First-principles data

Task: estimate the optB88-vdW result for WFeCoSi (space group No. 216).
Answer: lowest optical phonon frequency at Γ (imaginary shown as negative) 174.9 cm^-1

Task: estimate the r²SCAN result for titanium monosulfide (TiS) (space group No. 187) (+2.25% shear strain between [1-100] and [0001]).
Answer: lowest optical phonon frequency at Γ (imaginary shown as negative) 315.3 cm^-1

Task: estimate the SevenNet-0 (machine-learned potential) result for BeZn3O4 (space group No. 121) (at 2.5 GPa).
Answer: lowest optical phonon frequency at Γ (imaginary shown as negative) 138.6 cm^-1

Task: estimate the DFT-LDA result for silver tetrachloroaurate (AgAuCl4) (space group No. 15) (+2% biaxial strain in the (001) plane).
Answer: lowest optical phonon frequency at Γ (imaginary shown as negative) 34.32 cm^-1